[r²SCAN+rVV10] (NH₄)₂Zn₅(HPO₃)₆·4H₂O [P1̄]: effective electron mass m*e (∥ [011̄]) = 0.82 m0, electron m* at 4° relative to [011] = 1.0 m0, conduction-band effective mass 2° off the bc-plane normal = 20 m0
[r²SCAN+rVV10] SrHgPaBr₆ [P3̄1c]: ab-plane effective electron mass = 18 m0
[r²SCAN+rVV10] RbAgSn₂Br₆ [R3]: ab-plane effective electron mass = 0.90 m0, conduction-band effective mass along c = 0.78 m0
[r2SCAN meta-GGA] KAcZn₂H₈ [P3̄]: ab-plane effective electron mass = 0.95 m0, conduction-band effective mass along c = 16 m0
[r²SCAN+rVV10] CsAuPuTe₃ [P2₁/m]: electron effective mass along the b axis = 2.5 m0, me* at 2° from a = 6.5 m0, electron effective mass in a direction tilted 2 degrees from the perpendicular to the ab plane = 45 m0
[r2SCAN meta-GGA] CsNaV₂O₆ [C2/c]: conduction-band effective mass at 2° from the c axis = 1.7 m0, electron effective mass along the b axis = 10 m0, conduction-band effective mass 2° off the bc-plane normal = 42 m0
[r²SCAN+rVV10] Sr3Ge2P4 [P21/c]: me* at 5° from a = 0.42 m0, electron effective mass in a direction tilted 5 degrees from the perpendicular to the ab plane = 0.65 m0, electron effective mass along the b axis = 3.2 m0
[r2SCAN meta-GGA] Na₆Zn(SO₄)₄·2H₂O [P1̄]: electron m* at 19° relative to [110] = 0.51 m0, electron m* at 13° relative to [111] = 0.54 m0, electron m* at 27° relative to [11̄0] = 0.55 m0
[r²SCAN+U] alpha-VO(TeO₃): conduction-band effective mass at 32° from the c axis = 2.0 m0, electron effective mass along the b axis = 3.3 m0, conduction-band effective mass 32° off the bc-plane normal = 7.3 m0
[r²SCAN+rVV10] ordered Hg₀.₅Zn₀.₅Cl [I4/mcm]: ab-plane effective electron mass = 0.63 m0, conduction-band effective mass along c = 0.73 m0
[r2SCAN meta-GGA] LiEuAs2O7 [P1]: electron m* at 9° relative to [101] = 9.1 m0, effective electron mass at 12° to the b* axis = 13 m0, electron m* at 8° relative to [101̄] = 30 m0
[r2SCAN meta-GGA] Rb₃Cd₂SnF₉ [P3̄m1]: ab-plane effective electron mass = 0.54 m0, conduction-band effective mass along c = 0.48 m0
[r²SCAN+rVV10] CsP₁₅ [P1̄]: electron m* at 12° relative to [11̄0] = 0.68 m0, electron m* at 17° relative to [110] = 1.6 m0, electron effective mass in a direction tilted 14 degrees from the perpendicular to the ab plane = 2.2 m0
[r2SCAN meta-GGA] CaAu₂F₈ [Pnnm]: conduction-band effective mass along c = 2.4 m0, electron effective mass along the b axis = 19 m0, electron effective mass along the a axis = 35 m0
[r²SCAN+U] CsTl₂V₃F₁₂ [R3̄m]: ab-plane effective electron mass = 6.4 m0
[r²SCAN+rVV10] AsBr5Cl6 [P-1]: effective electron mass at 18° to the b* axis = 1.0 m0, conduction-band effective mass at 16° from the c axis = 1.9 m0, conduction-band effective mass 17° off the bc-plane normal = 3.4 m0
[r²SCAN+U+rVV10] MgCo(OH)₂Cl₂ [P3m1]: ab-plane effective electron mass = 26 m0
[r²SCAN+rVV10] Ba₂NCl [R3̄m]: ab-plane effective electron mass = 0.55 m0, conduction-band effective mass along c = 0.61 m0
[r²SCAN+rVV10] Rb₂K₃AgP₂ [P6₃/mmc]: ab-plane effective electron mass = 0.34 m0, conduction-band effective mass along c = 0.20 m0
[r²SCAN+rVV10] CsRbTl₂Cl₈ [I4̄]: ab-plane effective electron mass = 0.85 m0, conduction-band effective mass along c = 0.99 m0
[r2SCAN meta-GGA] potassium nitrate-IV: electron effective mass along the b axis = 3.9 m0, conduction-band effective mass along c = 32 m0, electron effective mass along the a axis = 37 m0
[r²SCAN+rVV10] SnSeS [C2/m]: electron effective mass along the b axis = 0.26 m0, conduction-band effective mass at 20° from the c axis = 0.40 m0, conduction-band effective mass 20° off the bc-plane normal = 0.55 m0
[r2SCAN meta-GGA] Cs₂Be₃Se₄ [Ibam]: electron effective mass along the b axis = 0.44 m0, electron effective mass along the a axis = 0.44 m0, conduction-band effective mass along c = 0.57 m0
[r²SCAN+rVV10] NH₄CdCl₃ [Pnma]: electron effective mass along the b axis = 0.37 m0, conduction-band effective mass along c = 0.45 m0, electron effective mass along the a axis = 0.46 m0
[r2SCAN meta-GGA] Rb2Mo(O2)4 [P21/c]: electron effective mass along the a axis = 17 m0, electron effective mass along the b axis = 26 m0
[r2SCAN meta-GGA] PtSe [P42/mmc]: ab-plane effective electron mass = 0.72 m0, conduction-band effective mass along c = 0.54 m0
[r2SCAN meta-GGA] indium phosphate (InPO₄) [Pnma]: electron effective mass along the b axis = 0.41 m0, electron effective mass along the a axis = 0.42 m0, conduction-band effective mass along c = 0.43 m0
[r2SCAN meta-GGA] Al6(BO3)5F3 [P63/m]: ab-plane effective electron mass = 0.61 m0, conduction-band effective mass along c = 0.66 m0
[r²SCAN+U] K3V2Br2F5 [I4/mmm]: ab-plane effective electron mass = 0.87 m0, conduction-band effective mass along c = 14 m0
[r²SCAN+rVV10] lithium zirconium chloride (Li₂ZrCl₆) [P3̄1c]: ab-plane effective electron mass = 3.8 m0, conduction-band effective mass along c = 26 m0
[r2SCAN meta-GGA] Li₃Y₃VS₈ [R3̄m]: ab-plane effective electron mass = 8.3 m0, conduction-band effective mass along c = 24 m0
[r²SCAN+U] K₂VF₆ [C2/m]: electron effective mass along the b axis = 9.3 m0